{"compound": "WCrMo", "space_group": "Fmm2", "method": "rev-vdW-DF2", "remark": "doubtful: it includes the strain energy of another functional's geometry", "enthalpy of mixing ΔH_mix from the I4/mmm end members WCr2 and WMo2 [meV atom⁻¹]": 36.30}